{"compound": "gallium arsenide (GaAs)", "system": "Fe_i, charge +2, spin 2, about C3v symmetry, nucleus: Fe with 4 As at 2.48 to 2.61 Å and 6 Ga at 2.86 to 3.00 Å, part of the defect and with the most spin", "method": "hybrid DFT (HSE06)", "remark": "transition-metal guests' couplings missed their lab check; the orbital term is left out, and may be large", "principal ⁵⁷Fe hyperfine value (smallest in size) [MHz]": -7.59, "principal ⁵⁷Fe hyperfine value (middle in size) [MHz]": -7.59, "principal ⁵⁷Fe hyperfine value (largest in size) [MHz]": -20.9, "core-polarization part of the isotropic ⁵⁷Fe hyperfine coupling [MHz]": -28.0}